First-principles data

We ran PBEsol on La3FeAu [C2/m] and found that its formation enthalpy is -0.26 eV per atom.
We ran r2SCAN on Zr3PtPd2Zn3 [P-62m] and found that its formation enthalpy is -0.68 eV per atom.
When Y3AuAl3Si2 [P-62m] is calculated with SevenNet-l3i5 (machine-learned potential), the formation enthalpy is -0.76 eV per atom.
We ran PBEsol on IrTiSi [No. 189] and found that its formation enthalpy is -1.00 eV per atom.
When ZnRu4Ti5 [No. 123] is calculated with HSE06 (remark: doubtful: it includes the strain energy of another functional's geometry), the formation enthalpy is -0.83 eV per atom.
We ran PBEsol on PdPtTe2Se2 [No. 7] and found that its formation enthalpy is -0.29 eV per atom.
When Zn2IrY3Mg3 [No. 189] is calculated with r2SCAN, the formation enthalpy is -0.42 eV per atom.
When orthorhombic-II hafnia is calculated with r2SCAN, the formation enthalpy is -3.69 eV per atom. Experimentally, HfO2 (monoclinic, P21/c) has a formation enthalpy of -1144.7 kJ/mol (298 K).
When At2Br [C2] is calculated with r2SCAN+rVV10 (remark: doubtful: it includes the strain energy of another functional's geometry), the formation enthalpy is -0.44 eV per atom.
When AgNa2Cl3 [No. 71] is calculated with mBEEF (remark: doubtful: it includes the strain energy of another functional's geometry), the formation enthalpy is -1.60 eV per atom.
When NiCo3Ti4 [No. 38] is calculated with PBEsol, the formation enthalpy is -0.41 eV per atom.
We ran OFR2 on CrNb4N5 [No. 87] (remark: doubtful: it includes the strain energy of another functional's geometry) and found that its formation enthalpy is -1.13 eV per atom.
When Bi2AuF12 [No. 2] is calculated with SevenNet-0 (machine-learned potential) (remark: doubtful: it includes the strain energy of another functional's geometry), the formation enthalpy is -1.60 eV per atom.
We ran HSE06 on InAlAu12Pd2 [No. 65] and found that its formation enthalpy is -0.20 eV per atom.
We ran PBEsol on RuMnTa2 [No. 123] and found that its formation enthalpy is -0.30 eV per atom.
When Zn4SrGe3 [No. 123] is calculated with HSE06, the formation enthalpy is -0.23 eV per atom.
We ran r2SCAN on InBi3S6 [No. 11] (remark: doubtful: it includes the strain energy of another functional's geometry) and found that its formation enthalpy is -0.47 eV per atom.
When Zn2Cd4S3Te3 [No. 8] is calculated with PBEsol, the formation enthalpy is -0.46 eV per atom.
When AgCoY2 [No. 123] is calculated with HSE06 (remark: doubtful: it includes the strain energy of another functional's geometry), the formation enthalpy is -0.31 eV per atom.
When Sc2Rh3Ga [P-3m1] is calculated with HSE06 (remark: doubtful: it includes the strain energy of another functional's geometry), the formation enthalpy is -1.24 eV per atom.
We ran r2SCAN+rVV10 on TlCaTeI [No. 160] and found that its formation enthalpy is -1.39 eV per atom.
When CuKTe [No. 194] is calculated with BLYP (remark: doubtful: it includes the strain energy of another functional's geometry), the formation enthalpy is -0.69 eV per atom.
We ran MACE-MPA-0 (machine-learned potential) on Co2SmGe2 [No. 139] and found that its formation enthalpy is -0.61 eV per atom.
When Ga6Y [No. 125] is calculated with PET-OMAD-S (machine-learned potential), the formation enthalpy is -0.34 eV per atom.
We ran PBEsol on Pd4Fr8Sb3As [No. 44] and found that its formation enthalpy is -0.26 eV per atom.
We ran rev-vdW-DF2 on Ag3Ba2Se2S2 [No. 139] (remark: doubtful: it includes the strain energy of another functional's geometry) and found that its formation enthalpy is -1.00 eV per atom.
When Ca3SrSi2 [No. 26] is calculated with PET-OMat-S+D3(BJ) (machine-learned potential), the formation enthalpy is -0.49 eV per atom.
We ran PET-OMat-S (machine-learned potential) on CdK2GeS4 [No. 121] and found that its formation enthalpy is -0.85 eV per atom.
When AuLaS2 [No. 12] is calculated with MACE-MPA-0 (machine-learned potential), the formation enthalpy is -1.35 eV per atom.
When In2Au4ZrHf3 [No. 38] is calculated with r2SCAN, the formation enthalpy is -0.54 eV per atom.
We ran r2SCAN on Ca5ZnIn4 [P4/mmm] and found that its formation enthalpy is -0.50 eV per atom.
We ran PBEsol on Ag6RbCsTeS3 [No. 8] and found that its formation enthalpy is -0.38 eV per atom.